DFT results

compound, case, theory, electron effective mass [electron masses]
portlandite (CaH2O2), "2D sheet, 1L", r2SCAN+D3(BJ), 0.76